Simulation summary

crystal, space group, system, theory, remark, result
F4Tl2Zn, "I4/mmm, #139", biaxially strained by +2% in the (001) plane, HSEsol, -, calculated Eg (direct) 4.901 eV; median of the optical transition energies 8.763 eV
C6H28N6S6Si2, P-1, -, hybrid DFT (HSE06), -, calculated Eg (direct) 4.510 eV
Cl6CsK4Rb, "C2/m, #12", using the CsRbK4Br6 cell parameters, hybrid DFT (HSE06), -, calculated Eg (direct) 5.837 eV
ordered Sn0.25Ge0.75Te, "R-3m, #166", -, HSE12, -, calculated Eg (direct) 0.480 eV
ordered Sn0.5Si0.5O2, "P312, #149", biaxially strained by +3% in the (0001) plane, SCAN+rVV10, -, calculated Eg (direct) 2.554 eV
C22H18N4O6S2, "P2_1/c, #14", -, HSE06+D3, -, calculated Eg (direct) 2.148 eV
Cs3MoO3H3, R3, -, HSEsol, -, calculated Eg (direct) 4.046 eV
Ag3P11, "Cm, #8", biaxially strained by +1% in the (100) plane, hybrid DFT (HSE06), -, calculated Eg (direct) 1.913 eV; median of the optical transition energies 4.807 eV
As2GaIn3Sb2, "Pmm2, #25", -, hybrid DFT (HSE06), -, calculated Eg (direct) 0.176 eV
C8H32N4O16P4, I-4, at 4 GPa, DD-r²SCANH, -, calculated Eg (direct) 10.25 eV
CdF4H2, "C2/m, #12", under 5 GPa, DFT (r2SCAN), -, calculated Eg (direct) 5.611 eV
Be3Cd4S6Se, "R3m, #160", -, DFT (PBEsol), -, calculated Eg (direct) 1.381 eV
F6GaTl, "R-3, #148", "(0001) in-plane biaxial strain of +3%, no out-of-plane cell relaxation", GW (G0W0@HSE06), -, calculated Eg (direct) 6.734 eV
C5H6N2O5, P-1, at 4 GPa, HSE06+D3, -, calculated Eg (direct) 3.647 eV
C10H16N2O3Te4, "C2/c, #15", -, DD-r²SCANH, -, calculated Eg (direct) 3.474 eV
Mg4Se5Sn, "R-3m, #166", "+3.38% shear, axes [0001] and [11-20]", r²SCAN0, -, calculated Eg (direct) 2.902 eV
BaPd2S4, "P2_1/m, #11", -, DFT (r2SCAN), -, calculated Eg (direct) 1.299 eV
Bi3ClO4, "P4/mmm, #123", using the Bi3O4Br cell parameters, DD-RSH-CAM, -, calculated Eg (direct) 3.090 eV
Hg2P4SiSn, "I-4, #82", using the Hg2GeSiP4 cell parameters, PBE0, -, calculated Eg (direct) 2.268 eV
InKP2S7, "C2, #5", under 1 GPa, GW (G0W0@r²SCAN), -, calculated Eg (direct) 3.740 eV
C6H12N2O8, "P-1, #2", -, DFT-LDA, -, calculated Eg (direct) 3.560 eV
C2Cl4N3P, "Cmcm, #63", -, optB86b-vdW, -, calculated Eg (direct) 3.733 eV
Al2As6Ga5InP2, "Fmm2, #42", biaxially strained by -4.5% in the (001) plane, hybrid DFT (HSE06), -, calculated Eg (direct) 1.800 eV
CsRbK2Sr4Bi4, I4mm, -, hybrid DFT (HSE06), -, calculated Eg (direct) 1.250 eV; reciprocal of the direction-averaged inverse hole effective mass 0.826 m₀; median of the optical transition energies 3.428 eV
HfMo2O10Ti, "P-1, #2", -, DFT (PBEsol), -, calculated Eg (direct) 2.285 eV
Al4InP4Sb, "R3m, #160", biaxially strained by +2% in the (0001) plane, SCAN, -, calculated Eg (direct) 0.998 eV
BaCu2F2Se2Yb, "P4mm, #99", -, hybrid DFT (HSE06), "doubtful: the pseudopotential, basis or grid may have caused an error; 4f levels left out", calculated Eg (direct) 2.448 eV
Br2Cl2H2LiRb, "C2, #5", uniaxial strain ε = +2.4% along [010], DFT (PBEsol), -, calculated Eg (direct) 4.668 eV
Be3STe3Zn, "R3m, #160", -, hybrid DFT (HSE06), -, calculated Eg (direct) 2.554 eV; Hill-averaged shear modulus GH 40.41 GPa; Young's modulus (Voigt–Reuss–Hill average) 99.97 GPa; single-crystal elastic constant C11 121.9 GPa; single-crystal elastic constant C12 34.80 GPa; single-crystal elastic constant C13 31.42 GPa
Br3I3K2S, "Fmm2, #42", biaxially strained by +1.6% in the (001) plane, M06-2X, -, calculated Eg (direct) 3.897 eV
K2ZrTiO6, Cm, -, r²SCAN+rVV10, -, calculated Eg (direct) 2.874 eV
α-bismuth iron oxide, -, "(11-20) in-plane biaxial strain of +2%, no out-of-plane cell relaxation", DFT (r2SCAN), -, calculated Eg (direct) 1.965 eV